At the DFT (r2SCAN) level, the (103) surface of Ta2NbC3 (space group Immm) (ending in Ta2NbC3 over Ta2NbC3) shows a tensile surface stress τ averaged over in-plane directions of 4.6 N/m. At the DFT (r2SCAN) level, the (001) surface of WMnB (space group Pnma) (ending in Mn over B) shows a tensile surface stress τ averaged over in-plane directions of 3.6 N/m. According to DFT (r2SCAN), a (111)-oriented surface of Ca<sub>3</sub>Ir<sub>2</sub>C (space group C2/c, monoclinic) (Ca termination above Ca and Ca) has a tensile surface stress τ averaged over in-plane directions of 2.2 N/m. According to DFT (r2SCAN), a (010)-oriented surface of Ba<sub>3</sub>BiO<sub>6</sub> (space group P2<sub>1</sub>/c, monoclinic) (O termination above O and BaO) has a tensile surface stress τ averaged over in-plane directions of 0.1 N/m. At the DFT (r2SCAN) level, a (110)-oriented surface of Co<sub>4</sub>Pt<sub>5</sub> (space group I4/mmm, tetragonal) (Co termination above 2 Pt) shows a tensile surface stress τ averaged over in-plane directions of 2.4 N/m. At the DFT (r2SCAN) level, a (100)-oriented surface of Au<sub>2</sub>HfAl (space group Fm-3m, cubic) (a half-occupied layer of Au termination above HfAl) shows a tensile surface stress τ averaged over in-plane directions of 1.3 N/m. According to DFT (r2SCAN), a (021)-oriented surface of EuAuIn<sub>2</sub> (space group Cmcm, orthorhombic) (Eu termination above In) has a tensile surface stress τ averaged over in-plane directions of 1.3 N/m. At the DFT (r2SCAN) level, a (110)-oriented surface of antiperovskite MgCo<sub>3</sub>C (a half-occupied layer of Co termination above MgCoC) shows a tensile surface stress τ averaged over in-plane directions of 1.4 N/m. According to DFT (r2SCAN), a (10-11)-oriented surface of AuAlS<sub>2</sub> (space group P6<sub>3</sub>/mmc, hexagonal) (a half-occupied layer of Al termination above S) has a tensile surface stress τ averaged over in-plane directions of 0.2 N/m. At the DFT (r2SCAN) level, a (001)-oriented surface of Ga-I (Ga termination above Ga) shows a tensile surface stress τ averaged over in-plane directions of 0.5 N/m. At the DFT (r2SCAN) level, the (100) surface of SrCo2GeN (space group Cmcm) (ending in SrCo2GeN over SrCo2GeN) shows a tensile surface stress τ averaged over in-plane directions of 0.8 N/m. According to r²SCAN+rVV10, the (001) surface of Sn3Te2S (space group Immm) (ending in Te over Sn) has a tensile surface stress τ averaged over in-plane directions of 0.5 N/m. At the r²SCAN+rVV10 level, a (001)-oriented surface of AgHg<sub>2</sub>InS<sub>4</sub> (space group I-42m, tetragonal) (a half-occupied layer of Hg termination above 2 S) shows a tensile surface stress τ averaged over in-plane directions of 0.2 N/m. According to DFT (r2SCAN), the (116) surface of TiGa2 (space group I41/amd) (ending in TiGa2 over TiGa2) has a tensile surface stress τ averaged over in-plane directions of 2.9 N/m. At the r²SCAN+rVV10 level, the (100) surface of Ca2ScHfBi4 (space group P2/m) (ending in half a plane of CaSc over Bi) shows a tensile surface stress τ averaged over in-plane directions of 0.0 N/m. At the DFT (r2SCAN) level, a (10-12)-oriented surface of Ca<sub>6</sub>FeN<sub>5</sub> (space group P6<sub>3</sub>/mcm, hexagonal) (Ca termination above N, Ca, N, Ca and N) shows a tensile surface stress τ averaged over in-plane directions of 0.7 N/m.